Computed values

KSrMnBr6 (P-31c, No. 163) by HSE06 hybrid DFT -> calculated band gap 0.7 eV
La3PN (P2_1/m, No. 11) by r²SCAN+rVV10 -> volume 30 Å³/atom
yttrium metaborate (Ibam, No. 72), substitutional vanadium impurity at the yttrium site by r²SCAN with HSE06 band edges -> emission width at 300 K (hole capture at charge -1) 0.76 eV
K2PrNpO6 (Fm-3m, No. 225) by r2SCAN meta-GGA (remark: 4f levels left out) -> formation energy with spin-orbit coupling -2.825 eV/atom
Sr2FeTaO6 (Fm-3m) by r²SCAN + spin-orbit coupling -> orbital moments (spins along [1 1 −1], Fe) 0.014 μB, orbital moments (spins along [1 −1 0], Fe) 0.014 μB
Pt2MnAl (I4/mmm, No. 139) by r2SCAN meta-GGA -> field gradient's asymmetry (Al) 0.00, quadrupole coupling size (Al) 0.147 MHz, highest NQR line (Al) 0.044 MHz
Y2Mo4O15 (P2_1/c, No. 14), substitutional gadolinium impurity at the yttrium site (Gd_Y), in the growth that favours it most by r²SCAN with HSE06 band edges -> formation energy with Fermi level in mid gap 0.07 eV
Pd6PtAu (C2/m, No. 12) by r2SCAN meta-GGA -> field gradient Vzz (Pt) -1.41 ×10²¹ V/m², field gradient's asymmetry (Pt) 0.63, field gradient Vzz (Au) -1.26 ×10²¹ V/m², field gradient's asymmetry (Au) 0.06, quadrupole coupling size (Au) 16.6 MHz, highest NQR line (Au) 8.31 MHz
CoMn2RuN4 (P1, No. 1) by r2SCAN meta-GGA -> elastic constant (C45) 0.1 GPa, elastic constant (C56) -0.6 GPa
RbK4AuP2 (P6_3/mmc, No. 194), 197Au Mössbauer resonance by r²SCAN+rVV10 -> quadrupole splitting (Au) -6.90 mm/s, field gradient Vzz (Au) -65.1 ×10²¹ V/m², field gradient's asymmetry (Au) 0.00
La5Sc4Pt4 (I4/m, No. 87) by r2SCAN meta-GGA -> field gradient Vzz (Pt) 24.8 ×10²¹ V/m², field gradient's asymmetry (Pt) 0.12
ZnSnAsP (R3m, No. 160) by r2SCAN meta-GGA -> rms displacement along one axis at 0 K (Zn) 0.049 Å, rms displacement along one axis at 0 K (Sn) 0.039 Å, rms displacement along one axis at 0 K (As) 0.042 Å, rms displacement along one axis at 0 K (P) 0.050 Å